First-principles data

- amorphous In-Zn oxide (In:Zn = 1:5), Zn atom (bonded to 5 O; 3.90 Å from the defect) at an O vacancy (charge +2; the missing O was bonded to 2 In and 2 Zn; nearest metals In at 1.8 Å, Zn at 2.2 Å, Zn at 2.5 Å, In at 2.9 Å and Zn at 3.2 Å): r²SCAN (remark: not checked against measurements; a learned potential made the glass; without the cell's charged background, about 0.2 eV higher per unit of positive charge; with the core hole its sign may differ) initial-state contribution to the Zn 1s binding energy shift from the average over Zn atoms in the defect-free film -0.24 eV, initial-state chemical shift of the Zn 1s XPS binding energy from the same atom's defect-free value -0.03 eV
- amorphous InGaZnO4 of low density (5.24 g/cm³), Zn atom (neighbours O at 1.95, 1.96, 1.99 and 2.01 Å; nearest metal In at 2.89 Å; 2.93 Å from the defect) at interstitial H (charge +1; as a hydroxyl; nearest metals Ga at 2.4 Å, Zn at 2.5 Å, In at 2.9 Å, Zn at 2.9 Å and Zn at 3.0 Å): r²SCAN (remark: not checked against measurements; a learned potential made the glass; includes a lasting rearrangement of the glass; without the cell's charged background, about 0.2 eV higher per unit of positive charge; with the core hole its sign may differ) initial-state contribution to the Zn 1s binding energy shift from the average over Zn atoms in the defect-free film 0.36 eV, initial-state chemical shift of the Zn 1s XPS binding energy from the same atom's defect-free value 0.40 eV
- amorphous mixed oxide of indium, gallium and zinc in the atomic proportions 1:3:6, Zn atom (bonded to 3 O; 2.52 Å from the defect) at interstitial H (charge -1; as a hydroxyl; nearest metals Zn at 2.4 Å, Zn at 2.5 Å, Ga at 2.8 Å, Ga at 2.9 Å and Zn at 2.9 Å): r²SCAN (remark: not checked against measurements; a learned potential made the glass; it may ionize in a larger cell; metals trap two of the electrons, and in HSE06 such forms are almost never as stable as charge +1; without the cell's charged background, about 0.2 eV higher per unit of positive charge; with the core hole its sign may differ) initial-state contribution to the Zn 1s binding energy shift from the average over Zn atoms in the defect-free film 0.26 eV, initial-state chemical shift of the Zn 1s XPS binding energy from the same atom's defect-free value -0.46 eV
- amorphous mixed oxide of indium, gallium and zinc in the atomic proportions 4:2:3, Zn atom (bonded to 3 O; to 4 O without the defect; 2.62 Å from the defect) at an O vacancy holding one H (charge +1; as H on metal; the missing O was bonded to 2 In and 2 Zn; nearest metals In at 2.0 Å, Zn at 2.2 Å, In at 2.3 Å, Zn at 2.6 Å and In at 3.4 Å): r²SCAN (remark: not checked against measurements; a learned potential made the glass; without the cell's charged background, about 0.2 eV higher per unit of positive charge; with the core hole its sign may differ) initial-state contribution to the Zn 1s binding energy shift from the average over Zn atoms in the defect-free film 0.71 eV, initial-state chemical shift of the Zn 1s XPS binding energy from the same atom's defect-free value 0.40 eV
- amorphous mixed oxide of indium, gallium and zinc in the atomic proportions 5:1:6, Zn atom (bonded to 4 O; 2.53 Å from the defect) at interstitial H (charge -1; as a hydroxyl; nearest metals Zn at 2.4 Å, Zn at 2.5 Å, In at 2.7 Å, Zn at 2.9 Å and Zn at 3.3 Å): r²SCAN (remark: not checked against measurements; a learned potential made the glass; it may ionize in a larger cell; metals trap two of the electrons, and in HSE06 such forms are almost never as stable as charge +1; without the cell's charged background, about 0.2 eV higher per unit of positive charge; with the core hole its sign may differ) initial-state contribution to the Zn 1s binding energy shift from the average over Zn atoms in the defect-free film 0.47 eV, initial-state chemical shift of the Zn 1s XPS binding energy from the same atom's defect-free value 0.10 eV
- amorphous In-Ga-Zn oxide (In:Ga:Zn = 1:1:2), Zn atom (bonded to 4 O; 3.47 Å from the defect) at an O vacancy holding one H (charge +1; as H on metal; the missing O was bonded to 2 In and 2 Zn; nearest metals In at 1.9 Å, Zn at 2.5 Å, In at 2.6 Å, Zn at 3.0 Å and Zn at 3.4 Å): r²SCAN (remark: not checked against measurements; a learned potential made the glass; without the cell's charged background, about 0.2 eV higher per unit of positive charge; with the core hole its sign may differ) initial-state contribution to the Zn 1s binding energy shift from the average over Zn atoms in the defect-free film 0.47 eV, initial-state chemical shift of the Zn 1s XPS binding energy from the same atom's defect-free value 0.19 eV
- amorphous indium-zinc oxide (1:2 In:Zn), Zn atom (bonded to 5 O; 2.86 Å from the defect) at an O vacancy (charge 0; the missing O was bonded to 4 In; nearest metals In at 1.7 Å, In at 1.8 Å, In at 2.5 Å, Zn at 2.9 Å and In at 2.9 Å): r²SCAN (remark: not checked against measurements; a learned potential made the glass; includes a lasting rearrangement of the glass; with the core hole its sign may differ) initial-state contribution to the Zn 1s binding energy shift from the average over Zn atoms in the defect-free film -0.05 eV, initial-state chemical shift of the Zn 1s XPS binding energy from the same atom's defect-free value 0.08 eV
- amorphous mixed oxide of indium, gallium and zinc in the atomic proportions 1:1:4, Zn atom (bonded to 4 O; 2.49 Å from the defect) at an O vacancy holding two H (charge +2; as one H on metal and a hydroxyl; the missing O was bonded to 1 Ga and 2 Zn; nearest metals Ga at 1.8 Å, Zn at 1.9 Å, Zn at 2.9 Å, Ga at 3.3 Å and Zn at 3.4 Å): r²SCAN (remark: not checked against measurements; a learned potential made the glass; without the cell's charged background, about 0.2 eV higher per unit of positive charge; with the core hole its sign may differ) initial-state contribution to the Zn 1s binding energy shift from the average over Zn atoms in the defect-free film 0.60 eV, initial-state chemical shift of the Zn 1s XPS binding energy from the same atom's defect-free value 0.28 eV
- amorphous mixed oxide of indium, gallium and zinc in the atomic proportions 2:1:3, Zn atom (neighbours O at 1.91, 1.94, 2.00 and 2.03 Å; nearest metal Ga at 2.90 Å; 2.27 Å from the defect) at an O vacancy (charge +2; the missing O was bonded to 1 In and 2 Zn; nearest metals Zn at 2.2 Å, Zn at 2.3 Å, In at 2.4 Å, Zn at 3.1 Å and In at 3.1 Å): r²SCAN (remark: not checked against measurements; a learned potential made the glass; without the cell's charged background, about 0.2 eV higher per unit of positive charge; with the core hole its sign may differ) initial-state contribution to the Zn 1s binding energy shift from the average over Zn atoms in the defect-free film 0.16 eV, initial-state chemical shift of the Zn 1s XPS binding energy from the same atom's defect-free value 0.70 eV
- amorphous mixed oxide of indium, gallium and zinc in the atomic proportions 1:3:2, Zn atom (bonded to 4 O; 2.93 Å from the defect) at interstitial H (charge -1; as H on metal; nearest metals In at 1.8 Å, Zn at 2.2 Å, Zn at 2.9 Å, Zn at 2.9 Å and Ga at 3.1 Å): r²SCAN (remark: not checked against measurements; a learned potential made the glass; usually not the lowest form at this charge; includes a lasting rearrangement of the glass; without the cell's charged background, about 0.2 eV higher per unit of positive charge; with the core hole its sign may differ) initial-state contribution to the Zn 1s binding energy shift from the average over Zn atoms in the defect-free film 0.52 eV, initial-state chemical shift of the Zn 1s XPS binding energy from the same atom's defect-free value 0.01 eV
- amorphous indium-zinc oxide (1:1 In:Zn), Zn atom (bonded to 3 O; to 4 O without the defect; 2.22 Å from the defect) at an O vacancy (charge 0; the missing O was bonded to 2 In and 3 Zn; nearest metals Zn at 1.7 Å, In at 2.0 Å, Zn at 2.2 Å, Zn at 2.6 Å and In at 2.6 Å): r²SCAN (remark: not checked against measurements; a learned potential made the glass; with the core hole its sign may differ) initial-state contribution to the Zn 1s binding energy shift from the average over Zn atoms in the defect-free film 1.09 eV, initial-state chemical shift of the Zn 1s XPS binding energy from the same atom's defect-free value 0.88 eV
- amorphous In-Zn oxide (In:Zn = 2:1), Zn atom (neighbours O at 1.91, 1.91 and 1.93 Å; H at 1.66 Å; nearest metal In at 2.87 Å; 1.66 Å from the defect) at interstitial H (charge -1; as H on metal; nearest metals Zn at 1.7 Å, In at 2.0 Å, Zn at 2.7 Å, In at 2.8 Å and In at 3.2 Å): r²SCAN (remark: not checked against measurements; a learned potential made the glass; usually not the lowest form at this charge; without the cell's charged background, about 0.2 eV higher per unit of positive charge; with the core hole its sign may differ) initial-state contribution to the Zn 1s binding energy shift from the average over Zn atoms in the defect-free film 0.15 eV, initial-state chemical shift of the Zn 1s XPS binding energy from the same atom's defect-free value 0.28 eV